Task: estimate the r²SCAN on r²SCAN+rVV10 geometries result for a surface Mo atom (bonded to 10 Mo, and to N of the adsorbate; 0.1 Å above the adsorbate-free surface's top heavy atom) beside intact adsorbed BuNH2 on bare Mo(110) slab (coverage 0.89 per nm²).
Answer: Bader charge of Mo (ground state) 0.20 e and Bader charge of Mo (with the core hole, counting its charge) -0.24 e

Task: estimate the r²SCAN+rVV10 result for a freestanding (1̄11)-oriented monoclinic Hf₀.₅Zr₀.₅O₂ (P21/c) thin film with a thickness of 8 cation layers (Hf and Zr in alternate planes, with 4 H2O taken up on each face per 44 Å² cell) (remark: not checked against measurements; some molecules are loosely bound and turn easily; sensitive to the arrangement of H).
Answer: mean bond length in cation layer 1 (counted from the face with the higher vacuum level) 2.143 Å, mean bond length in cation layer 2 (counted from the face with the higher vacuum level) 2.134 Å, mean bond length in cation layer 3 (counted from the face with the higher vacuum level) 2.134 Å, mean bond length in cation layer 4 (counted from the face with the higher vacuum level) 2.134 Å, mean bond length in cation layer 5 (counted from the face with the higher vacuum level) 2.134 Å and mean bond length in cation layer 6 (counted from the face with the higher vacuum level) 2.134 Å

Q: What does a mean-field microkinetic model on RPBE//rev-vdW-DF2 (worse than guessing on published processes) give for thermal ALD of WSi2 on Si-terminated tetragonal WSi2(112) from W(CO)6, then Si3H8 (doses: 10 Pa for 2 s then 100 Pa for 10 s, with 5 s purges) (remark: this model missed its lab check; growth from the precursor alone may be false; the model has no sink for the precursor's carbon, so any that stays limits growth; saturation is unsure, as dense layers rebuild the surface; no growth of WSi2; that may be false, as this functional puts deposition too far uphill)?
A: The net Si growth per cycle (100 °C) is 0.00 atoms/nm², the net W growth per cycle (100 °C) is 0.00 atoms/nm², the net Si growth per cycle (200 °C) is 0.00 atoms/nm², the net W growth per cycle (200 °C) is 0.00 atoms/nm², the net Si growth per cycle (300 °C) is 0.00 atoms/nm² and the net W growth per cycle (300 °C) is 0.00 atoms/nm².

Q: What does detailed balance with unit sticking on RPBE//rev-vdW-DF2 give for Al(CH₂CHCH₂)I₂ on the Al/Ir-terminated (110) surface of IrAl (remark: the same calculation in rev-vdW-DF2 missed its lab check on binding energies)?
A: The log10 of the desorption rate constant in s⁻¹ (200 °C) is -0.4, the log10 of the desorption rate constant in s⁻¹ (300 °C) is 3.1 and the log10 of the desorption rate constant in s⁻¹ (400 °C) is 5.5.

Q: What does rev-vdW-DF2//r²SCAN+rVV10 give for CF₂ on the clean bixbyite In₂O₃(111) surface (coverage 0.56 per nm², intact) (remark: not checked against measurements; electrons probably enter the slab's conduction band, so it's sensitive to the cell and method; a lower structure may have been missed; a bond of the surface opens)?
A: The adsorption energy (negative if bound) is -3.28 eV.

Task: estimate the ωB97M-V//ωB97X-D3(BJ) result for gaseous Rh(acac)(cod) (name: (acetylacetonato)(1,5-cyclooctadiene)rhodium) (remark: not checked against measurements).
Answer: vertical ionization energy 7.08 eV and adiabatic ionization energy 6.83 eV

Task: estimate the HSE06 hybrid DFT result for V_O+2H near the interface of a-SiO₂ on a-InGaZnO₄ (model 2) (0.4 Å into the amorphous SiO2 from interface 1) (remark: one site in one model; includes a wider rearrangement of the stack; not checked against measurements).
Answer: binding energy (positive if bound) relative to 2 free H atoms (charge +2 before and after) 7.11 eV, binding energy (positive if bound) relative to 2 free H atoms (charge 0 before and after) 4.43 eV and binding energy (positive if bound) relative to 2 free H atoms (Fermi level at the CBM of amorphous InGaZnO4) 4.96 eV

Q: What does r2SCAN meta-GGA give for hydrogen in an interstitial position complexed with phosphorus substituting for sulfur (Hᵢ–P_{S}) in 2H-MoS₂ in P6₃/mmc (2H polytype, at the measured lattice, charge 0) (remark: such values missed their lab check, which had only other elements)?
A: The initial-state S 2p binding-energy shift from the perfect crystal (mean over 5 atoms 4.9 Å from the defect's centre) is -0.07 eV.

Q: What does ωB97M-V//r²SCAN+rVV10 give for α-cristobalite SiO₂(101) (4.9 single silanols per nm²) with adsorbed CF₃CH₂OH (coverage 0.61 per nm², intact) (remark: the same calculation in r2SCAN+rVV10 missed its lab check)?
A: The adsorption energy (negative if bound) is -0.69 eV.

Task: estimate the harmonic transition-state theory on RPBE//rev-vdW-DF2 result for the reaction Mo((CH3)3CN)(NH)* → Mo((CH3)3CN)N* + H* on Mo/N-terminated β-Mo2N(001) (remark: the program warned about an electronic state).
Answer: log10 of the forward rate constant in s⁻¹ (200 °C) -1.4, log10 of the forward rate constant in s⁻¹ (300 °C) 1.1, log10 of the forward rate constant in s⁻¹ (400 °C) 2.9 and log10 of the backward rate constant in s⁻¹ (300 °C, per site at unit coverages) 4.5

Task: estimate the a collision-limit estimate on r²SCAN-D4//PBE0-D3(BJ) result for the gas-phase reaction ZnCl(OMe) → ZnCl + OMe (remark: not checked against measurements).
Answer: log10 of an upper bound on the high-pressure rate constant in s⁻¹ (200 °C) -17.3, log10 of an upper bound on the high-pressure rate constant in s⁻¹ (300 °C) -11.2 and log10 of an upper bound on the high-pressure rate constant in s⁻¹ (400 °C) -6.9

Task: estimate the RPBE + harmonic transition-state theory on rescaled rev-vdW-DF2 geometries and vibrations result for outward diffusion of H at the Si-terminated tetragonal MoSi2(112) surface (the most weakly bound atom of an adsorbed layer of 9.7 H atoms/nm² (8 per cell), with the others left on the surface, from its most stable site 2.15 to 4.3 Å deep to that up to 2.15 Å deep, no tunneling) (remark: not checked against measurements; a lower minimum on the inner side makes the barrier from there higher).
Answer: log10 of the rate constant in s⁻¹ (200 °C) 11.5, log10 of the rate constant in s⁻¹ (300 °C) 11.8 and log10 of the rate constant in s⁻¹ (400 °C) 12.1